* cation-deficient rocksalt Zn₀.₆₇Mg₀.₃₃O with 4.17% Ge and 4.17% compensating vacancies on the cation sublattice, fully relaxed, single Zn₂₈Mg₁₆Ge₂O₄₈ SQS: DFT (r2SCAN) (remark: the same calculation in r2SCAN+rVV10 missed its lab check) energy above the wurtzite phase 4.2 meV per formula unit